First-principles data

a-InGaZnO4 obtained at a quenching rate of 270 K ps⁻¹, O atom (bonded to 3 In; 2.77 Å from the defect) at an O vacancy holding two H (charge +2; as one H on metal and a hydroxyl; the missing O was bonded to 2 In and 2 Zn; nearest metals Zn at 1.7 Å, Zn at 1.9 Å, In at 2.9 Å, In at 3.4 Å and Ga at 3.5 Å) by LAK on r2SCAN geometries (remark: such values missed their lab check; a learned potential made the glass; includes a lasting rearrangement of the glass) → quadrupole coupling C_Q of ¹⁷O 6.18 MHz